ordered Zr0.75Ti0.25V2N (I4mm) by PET-OMat-S (machine-learned potential) => speed of sound (shear waves, polycrystal) 3.444 km/s, θD from elastic constants 490.7 K